DFT results

Er2Au2Sn (P42/mnm) / r2SCAN (remark: metallic, and in good metals electrons carry most of the heat) / bulk over shear modulus: 2.27 / longitudinal sound speed: 3.43 km/s / transverse sound speed: 1.81 km/s / mean sound speed: 2.02 km/s / Debye temperature: 213 K / minimum lattice thermal conductivity: 0.49 W/(m K)
Ag2ZnAl2 (C2/c) / r2SCAN (remark: metallic, and in good metals electrons carry most of the heat) / bulk over shear modulus: 2.65 / longitudinal sound speed: 4.56 km/s / transverse sound speed: 2.29 km/s / mean sound speed: 2.57 km/s / Debye temperature: 303 K / minimum lattice thermal conductivity: 0.80 W/(m K)
CuAl2Cr3Se8 (R3m) / r2SCAN / bulk over shear modulus: 2.01 / longitudinal sound speed: 5.03 km/s / transverse sound speed: 2.75 km/s / mean sound speed: 3.07 km/s / Debye temperature: 333 K / minimum lattice thermal conductivity: 0.78 W/(m K)
InGeO3 (C2/c) / r2SCAN / bulk over shear modulus: 2.69 / longitudinal sound speed: 5.09 km/s / transverse sound speed: 2.54 km/s / mean sound speed: 2.85 km/s / Debye temperature: 354 K / minimum lattice thermal conductivity: 0.98 W/(m K)